Calculated properties

CCSD(T) with measured sublimation enthalpies run on reaction Ir(hfac)(CO)2(g) + 3/4 AlH3(N(CH3)3)(g) → Ir(s) + 3/4 AlH2(hfac)(g) + 1/2 CF3CHO(g) + 3/4 N(CH3)3(g) + 1/8 C2H4(g) + 2 CO(g), hfac: hexafluoroacetylacetonate finished: reaction enthalpy at 298 K = 0.23 eV
HSE run on m-ZrO2, niobium replacing zirconium paired with yttrium replacing zirconium, charge +1, spin 1/2, about C1 symmetry, nucleus: Nb with 7 O at 1.89 to 2.28 Å, part of the defect, 3.69 Å from the atom with the most spin (remark: transition-metal guests' couplings missed their lab check) finished: ⁹³Nb isotropic hyperfine coupling constant = -1.90 MHz, dipolar ⁹³Nb hyperfine coupling T (A∥ = A_iso + 2T) = 0.39 MHz
GGA-PBEsol run on TiSi2 in Cmcm, oxygen interstitial defect (remark: not checked against measurements) finished: E_f − E_f,min for O sites, Ti-rich limit bounded by zero native defect formation energy = 0.90 eV, E_f − E_f,min for O sites, Si-rich limit bounded by zero native defect formation energy = 1.01 eV, relative formation energy of O (most stable site = 0) at chemical potentials midway between the two limits = 0.27 eV
ωB97M-V/C-PCM//B3LYP-D4 run on the aqueous cleavage of the Si-Si bond of SiF3-SiF3 (a cluster model of silicon) by water, 3 further explicit waters, in pure water, associative path (remark: this method missed its lab check) finished: Gibbs free energy of the reactant complex relative to the separated reactants at 25 °C = -10.3 kJ/mol, Gibbs energy of the first transition state relative to the separated reactants (2 Si-O bonds form, 25 °C) = -4.0 kJ/mol, ΔG of the first intermediate (adduct) vs. separated reactants at 25 °C = -21.7 kJ/mol, ΔG_TS2 (Si-O breaking + H transfer, T = 25 °C, relative to the free reactants) = 0.1 kJ/mol, relative free energy at 25 °C of the adduct formed as the second intermediate, with the sum of the isolated reactants set to zero = -11.6 kJ/mol, ΔG_rel(TS3) vs. separated reactants, Si-Si dissociation, 25 °C = 36.4 kJ/mol
PW6B95-D3(BJ)//ωB97X-D3(BJ) run on the gas-phase protolysis Si(OCH3)4 + CH3CH2OH → Si(OCH2CH3)(OCH3)3 + CH3OH (remark: the same calculation in ωB97M-V missed its lab check on activation energies) finished: activation enthalpy at 298 K relative to the separated reactants on the singlet surface = 78.9 kJ/mol
HSE06 on r2SCAN geometries run on amorphous In-Ga oxide (In:Ga = 2:1), O atom (bonded to 3 In at 2.03 to 2.11 Å) (the higher in coupling of 2 such), defect-free, quenched sample 7 (remark: such values missed their lab check; a learned potential made the glass) finished: ¹⁷O NMR quadrupolar coupling parameter C_Q = 5.92 MHz
r2SCAN+rVV10 run on SrF2(111), reaction Sr* + F* + HI(g) → SrI* + HF(g) at a top Sr atom (originally bonded to 7 F), 1.29 nm² cell (remark: not checked against measurements) finished: reaction energy ΔE for taking up the ligand = -0.26 eV
HSE run on N on O's site in amorphous In-Ga oxide (In:Ga = 1:5), at an O site originally bonded to Ga at 1.86 Å, Ga at 1.89 Å, In at 2.08 Å (remark: a learned potential made the glass; not checked against measurements, and a related check on crystals missed; a single hole may be bound too weakly; one site in one model; includes a lasting rearrangement of the glass) finished: effective electron correlation energy (U) = 1.13 eV
r2SCAN with HSE06 band edges run on ZrSiO4 in I41/amd, Be on Si's site, with the pure elements as reservoirs (remark: not checked against measurements) finished: E_form (E_F at midgap) = 2.78 eV, energetically most favorable charge state, Fermi level halfway between VBM and CBM = -2 e
transition-state theory on r2SCAN+rVV10 run on bare Nb(110), etch step CHF3(g) → CHF (on 4 Nb) + 2 F (each on 3 Nb) (CHF3 breaking its C-F bond), 1.23 nm² cell (remark: not checked against measurements) finished: log10(rate/s⁻¹) per free site, from the gas at 1 Torr and 25 °C = -3.9, log10(rate/s⁻¹) per free site, from the gas at 1 Torr and 250 °C = -1.0, log10(rate/s⁻¹) per free site, from the gas at 1 Torr and 600 °C = 0.8, log10(k/s⁻¹) from the adsorbed state at 25 °C = 3.2, log10(k/s⁻¹) from the adsorbed state at 250 °C = 7.2
r2SCAN+rVV10 run on freestanding (111) film of cubic-phase CeO2 (fluorite, space group Fm-3m) with a thickness of 5 cation layers, each face losing 3 O per 51 Å² and gaining 2 F for every O lost (remark: not checked against measurements; the k-mesh can miss a band edge) finished: E_vac − E_VBM averaged over both surfaces = 7.72 eV, mean electron affinity of the two faces = 6.05 eV, calculated E_gap (counting any surface states) = 1.67 eV
r²SCAN run on amorphous GaZnO_x (Ga/Zn = 2/1), O atom (bonded to 2 Ga and 1 Zn; 2.77 Å from the defect) at interstitial H (charge -1; as a hydroxyl; nearest metals Zn at 2.2 Å, Zn at 2.5 Å, Ga at 2.5 Å, Ga at 2.7 Å and Ga at 2.7 Å) (remark: such values missed their lab check; a learned potential made the glass; the structure isn't a minimum in HSE06; metals trap two of the electrons; includes a lasting rearrangement of the glass) finished: ¹⁷O NMR quadrupolar coupling parameter C_Q = -4.07 MHz, quadrupolar asymmetry parameter η_Q = 0.73